DFT results

| Crystal | Space group | System | Method | Result |
|---|---|---|---|---|
| (110)-oriented In8PbO8 surface | Fm-3m | - | DFT-r2SCAN | surface energy 0.38 J/m2 |
| In3Se2S2 | C2/m | - | DFT-r2SCAN | magnetic moment 0.00 μB/atom |
| Sn2Rb2S3 | I213 | - | a thermal average over PBEsol's bands (fitted to HSE06's, with spin-orbit coupling) | electrons' conductivity mass on HSE06's bands 0.782 mₑ; holes' conductivity mass on HSE06's bands 0.494 mₑ |
| CuPdO2 | P42/mmc | temperature: 300 | Boltzmann equation in PET-MAD, on a structure that the potential relaxed and DFT didn't | share of the lattice thermal conductivity that is tunnelling between modes at 300 K by the Boltzmann equation in a learned potential 1.41 %; share of the heat-carrying phonons' scattering that is by four-phonon collisions at 300 K by the Boltzmann equation in a learned potential 10.5 %; free path beyond which half of the heat is carried at 300 K by the Boltzmann equation in a learned potential 101.6 nm; lattice thermal conductivity along a at 300 K by the Boltzmann equation in a learned potential 29.18 W/(m K); lattice thermal conductivity along b at 300 K by the Boltzmann equation in a learned potential 29.18 W/(m K); lattice thermal conductivity along c at 300 K by the Boltzmann equation in a learned potential 33.15 W/(m K) |
| LaGe5 | Immm | - | DFT-r2SCAN | magnetic moment 0.00 μB/atom |
| BeZn2Te3 | Cc | - | r2SCAN, on the structure from HSE06, of the electrons alone, at long wavelengths | refractive index in r2SCAN 2.751; birefringence in r2SCAN 0.023 |
| Nd2BiO2 | I4/mmm | (103) surface | r2SCAN+rVV10 | surface energy 0.95 J/m2 |
| GaMg3N3 | R3m | - | DFT-r2SCAN | density 3.62 g/cm³; energy above competing phases 49 meV/atom; cohesive energy 3.99 eV/atom |